ordered Sc2Se1.5S0.5Te in No. 5, cell parameters taken from Y4Se3STe2 / r2SCAN / theoretical VBM–CBM gap 1.6 eV